formula, symmetry, system, theory, remark, result
CrV3, Fm-3m, lattice parameters set to V3Mo values, r2SCAN-L, doubtful, largest spin moment on one atom 0.573 μB
AuRbSeTe2, C2/c, -, MACE-MPA-0 (machine-learned potential), -, volume 37 Å³/atom
MgCaSe2, P4/mmm, (100) plane strained biaxially by -1%, PET-OMAD-S+D3(BJ) (machine-learned potential), -, volume 22 Å³/atom
BaSrAu2, P4/mmm, -, PBEsol, -, phonon-limited resistivity at 300 K 21 μΩ cm
Sc6AsP2S3, C2/m, -, HSE06, -, computed band gap 0.0 eV
MoW2TaP4, Amm2, -, PET-MAD-S 1.6 (machine-learned potential), -, lowest optical phonon at the zone centre (negative if imaginary) 108.3 cm⁻¹
CaSrNBr, R3m, -, BLYP+D3(BJ), -, energy of formation -2.1 eV/atom
carbon dioxide, P42/mnm, -, r2SCAN+D3(BJ), -, computed band gap 7.3 eV
AuPd6Pt, Fm-3m, -, HSE06, -, computed band gap 0.0 eV
ordered HgS0.5Se0.5, Pmc21, -, PBEsol, -, shear modulus (Hill average) 14.39 GPa; Young's modulus (Hill average) 39.72 GPa; Poisson's ratio (Hill average) 0.380; longitudinal speed of sound in a polycrystal 3.075 km/s; transverse speed of sound in a polycrystal 1.353 km/s; elastic Debye temperature 151.5 K
MoNaCsCl6, P312, -, PBEsol, -, bulk modulus 12 GPa
SnHfPb2O6, Imm2, -, MACE-MPA-0 (machine-learned potential), without LO-TO splitting, top optical phonon 706 cm-1